Simulation summary

At the RPBE on r2SCAN geometries level, the recoil ejection of MoO4 from the surface of monolayer of MoS2, then modified (S replaced by 2 O: 11.5 per nm²) (kick along the outward normal to the group MoO4 as a whole with ligands that it shared with its neighbours, which has 2 Mo-O and 3 O-Mo bonds to the surface and whose Mo lies 1.85 Å below the highest atom, 1.40 nm² cell at 0 K) (remark: not checked against measurements) shows an energy required to fully detach neutral MoO4 without re-optimisation of either fragment of 13.58 eV. At the r2SCAN+rVV10 on r2SCAN geometries level, the recoil ejection of Hf from the surface of (001) face of monoclinic HfO2, reconstructed while bare and then modified by replacing O with 2 Br at 0.9 per nm² (kick along the outward normal to the Hf atom, which has 5 Hf-O and 1 Hf-Br bonds to the surface and lies 1.92 Å below the highest atom, 1.06 nm² cell at 0 K) (remark: not checked against measurements) shows a frozen-geometry removal energy E_rem of neutral Hf of 23.92 eV. At the PBEsol on r2SCAN geometries level, the recoil ejection of O from the surface of bare Cu2O(111) (kick along the outward normal to the O atom, which has 4 O-Cu bonds to the surface and lies 1.14 Å below the highest atom, 1.24 nm² cell at 0 K) (remark: not checked against measurements) shows a frozen-geometry removal energy E_rem of neutral O of 7.13 eV. At the r2SCAN+rVV10 on r2SCAN geometries level, the recoil ejection of AlCl from the surface of initially clean Al(100) with 6.3 Cl atoms added per nm² (kick along the outward normal to the group fragment of 1 Al and 1 Cl as a whole with ligands that it shared with its neighbours, which has 7 Al-Al and 1 Cl-Al bonds to the surface and whose Al lies 5.03 Å below the highest atom, 1.27 nm² cell at 0 K) (remark: the same calculation in r2SCAN missed its lab check on differences between elements' cohesive energies) shows a frozen-atom removal energy (to take neutral fragment of 1 Al and 1 Cl far away with every atom frozen) of 4.40 eV. At the RPBE on r2SCAN geometries level, the recoil ejection of O from the surface of fluorinated anatase TiO2(101), with 5.2 terminal F and 5.2 bridging F per nm² (kick along the outward normal to the O atom, which has 3 O-Ti bonds to the surface and lies 1.99 Å below the highest atom, 1.16 nm² cell at 0 K) (remark: not checked against measurements) shows a frozen-geometry removal energy E_rem of neutral O of 7.80 eV. According to RPBE on r2SCAN geometries, the recoil ejection of O from the surface of initially clean Ru(10-10) with 1.1 O atoms added per nm² (kick along the outward normal to the O atom, which has 3 O-Ru bonds to the surface and is outermost, 0.92 nm² cell at 0 K) (remark: the same calculation in r2SCAN missed its lab check on differences between elements' cohesive energies) has a frozen-geometry removal energy E_rem of neutral O of 5.33 eV. At the PBEsol on r2SCAN geometries level, the recoil ejection of As from the surface of pristine (110) facet of In0.5Ga0.5As (kick along the outward normal to the As atom, which has 2 As-Ga and 1 As-In bonds to the surface and lies 0.18 Å below the highest atom, 1.46 nm² cell at 0 K) (remark: not checked against measurements) shows a frozen-geometry removal energy E_rem of neutral As of 5.71 eV. At the HSE06 on r2SCAN geometries level, the recoil ejection of ZrF from the surface of surface-fluorinated monoclinic ZrO2(-111) (F areal density 18.0 nm⁻²) (kick along the outward normal to the group ZrF as a whole, which has 3 Zr-O and 4 Zr-F bonds to the surface and whose Zr lies 1.80 Å below the highest atom, 1.33 nm² cell at 0 K) (remark: not checked against measurements) shows an energy required to fully detach neutral ZrF without re-optimisation of either fragment of 19.88 eV. At the RPBE on r2SCAN geometries level, the recoil ejection of O from the surface of bare tetragonal SrTiO3(001), TiO2-ended (kick along the outward normal to the O atom, which has 2 O-Sr and 2 O-Ti bonds to the surface and is outermost, 1.21 nm² cell at 0 K) (remark: not checked against measurements) shows a frozen-geometry removal energy E_rem of neutral O of 8.08 eV. At the RPBE on r2SCAN geometries level, the recoil ejection of Mo from the surface of initially bare Mo(110), then modified (added H: 14.3 per nm²) (kick along the outward normal to the Mo atom, which has 10 Mo-Mo and 3 Mo-H bonds to the surface and lies 1.08 Å below the highest atom, 0.84 nm² cell at 0 K) (remark: the same calculation in r2SCAN missed its lab check on differences between elements' cohesive energies) shows a frozen-geometry removal energy E_rem of neutral Mo of 7.54 eV. At the r2SCAN+rVV10 on r2SCAN geometries level, the recoil ejection of H from the surface of Si(110):H (1 H per top Si) + 2.4 HCl/nm² (kick along the outward normal to the H atom, which has 1 H-Si bond to the surface and is outermost, 1.25 nm² cell at 0 K) (remark: the same calculation in r2SCAN missed its lab check on differences between elements' cohesive energies) shows a frozen-geometry removal energy E_rem of neutral H of 3.73 eV. At the HSE06 on r2SCAN geometries level, the recoil ejection of Mg from the surface of pristine (100) facet of MgO (kick 50° from the outward normal at a random open azimuth to the Mg atom, which has 5 Mg-O bonds to the surface and lies 0.04 Å below the highest atom, 1.41 nm² cell at 0 K) (remark: not checked against measurements) shows a frozen-geometry removal energy E_rem of neutral Mg of 11.43 eV. According to r2SCAN+rVV10 on r2SCAN geometries, the recoil ejection of Cl from the surface of initially clean asymmetric-dimer Ge(100)-p(2×2) with HCl added to a coverage of 6.3 × 10¹⁴ cm⁻² (kick along the outward normal to the Cl atom, which has 1 Cl-Ge bond to the surface and is outermost, 1.28 nm² cell at 0 K) (remark: the same calculation in r2SCAN missed its lab check on differences between elements' cohesive energies) has a frozen-geometry removal energy E_rem of neutral Cl of 3.87 eV. According to r²SCAN, the recoil ejection of SiCl from the surface of α-cristobalite SiO2(101) surface with 4.9 Cl atoms per nm² (kick along the outward normal to the group SiCl as a whole, which has 3 Si-O bonds to the surface and whose Si lies 1.88 Å below the highest atom, 1.63 nm² cell at 0 K) (remark: not checked against measurements) has an energy required to fully detach neutral SiCl without re-optimisation of either fragment of 15.79 eV. According to PBEsol on r2SCAN geometries, the recoil ejection of AlF from the surface of initially bare α-Al2O3(0001), then modified (O replaced by 2 F: 5.1 per nm²) (kick along the outward normal to the group AlF as a whole, which has 2 Al-O and 2 Al-F bonds to the surface and whose Al lies 1.15 Å below the highest atom, 1.37 nm² cell at 0 K) (remark: not checked against measurements) has an energy required to fully detach neutral AlF without re-optimisation of either fragment of 11.14 eV. According to r²SCAN, the recoil ejection of Zn from the surface of wurtzite ZnO (10-10) slab, initially bare and then modified by exchanging O for 2 Cl (1.5 per nm²) (kick along the outward normal to the Zn atom, which has 2 Zn-O and 2 Zn-Cl bonds to the surface and lies 2.85 Å below the highest atom, 1.34 nm² cell at 0 K) (remark: not checked against measurements) has a frozen-geometry removal energy E_rem of neutral Zn of 7.13 eV. At the RPBE on r2SCAN geometries level, the recoil ejection of SiH from the surface of 2×1 reconstructed Si0.5Ge0.5(100) surface, each dimer atom bearing one H, with O added at a density of 1.6 per square nanometre (kick along the outward normal to the group SiH as a whole, which has 2 Si-Ge and 1 Si-O bonds to the surface and whose Si lies 1.36 Å below the highest atom, 1.22 nm² cell at 0 K) (remark: not checked against measurements) shows an energy required to fully detach neutral SiH without re-optimisation of either fragment of 6.93 eV. At the r²SCAN level, the recoil ejection of SiO3 from the surface of β-Si3N4 (10-10) slab, initially bare and then modified by exchanging 2 N for 3 O (3.0 per nm²) (kick along the outward normal to the group SiO3 as a whole with ligands that it shared with its neighbours, which has 1 Si-N and 3 O-Si bonds to the surface and whose Si lies 1.04 Å below the highest atom, 1.32 nm² cell at 0 K) (remark: not checked against measurements) shows an energy required to fully detach neutral SiO3 without re-optimisation of either fragment of 18.16 eV. According to r²SCAN, the recoil ejection of F from the surface of fluorinated rutile SnO2(110), with 4.7 terminal F and 4.7 bridging F per nm² (kick along the outward normal to the F atom, which has 1 F-Sn bond to the surface and is outermost, 1.29 nm² cell at 0 K) (remark: not checked against measurements; not converged with the k-mesh) has a frozen-geometry removal energy E_rem of neutral F of 4.36 eV. At the r2SCAN+rVV10 on r2SCAN geometries level, the recoil ejection of Ti from the surface of initially bare TiN(100) surface with N replaced by 3 F (2.8 per nm²) (kick along the outward normal to the Ti atom, which has 1 Ti-N and 4 Ti-F bonds to the surface and lies 0.20 Å below the highest atom, 0.71 nm² cell at 0 K) (remark: not checked against measurements; the free atom's calculated spin isn't the real one's) shows a frozen-geometry removal energy E_rem of neutral Ti of 10.94 eV. At the r2SCAN+rVV10 on r2SCAN geometries level, the recoil ejection of F from the surface of rearranged amorphous InGaZnO4 with OH, then modified by adding 5.2 HF per nm² (kick along the outward normal to the F atom, which has 1 F-Zn bond to the surface and lies 0.69 Å below the highest atom, 1.16 nm² cell at 0 K) (remark: not checked against measurements; a learned potential made the glass) shows a frozen-geometry removal energy E_rem of neutral F of 6.10 eV. According to r²SCAN, the recoil ejection of O from the surface of bare bixbyite Y2O3(111) (kick along the outward normal to the O atom, which has 3 O-Y bonds to the surface and is outermost, 1.94 nm² cell at 0 K) (remark: not checked against measurements) has a frozen-geometry removal energy E_rem of neutral O of 9.56 eV. According to r2SCAN+rVV10 on r2SCAN geometries, the recoil ejection of CuO from the surface of initially clean Cu(111) with 6.1 O atoms added per nm² (kick along the outward normal to the group CuO as a whole with ligands that it shared with its neighbours, which has 9 Cu-Cu and 2 O-Cu bonds to the surface and whose Cu lies 1.13 Å below the highest atom, 0.66 nm² cell at 0 K) (remark: the same calculation in r2SCAN missed its lab check on differences between elements' cohesive energies) has an energy required to fully detach neutral CuO without re-optimisation of either fragment of 6.38 eV. According to r2SCAN+rVV10 on r2SCAN geometries, the recoil ejection of SiH from the surface of (0001) surface of 4H-SiC with every top-layer Si capped by a single H (kick 25° from the outward normal at a random open azimuth to the group SiH as a whole, which has 3 Si-C bonds to the surface and whose Si lies 1.49 Å below the highest atom, 0.98 nm² cell at 0 K) (remark: not checked against measurements) has an energy required to fully detach neutral SiH without re-optimisation of either fragment of 10.50 eV.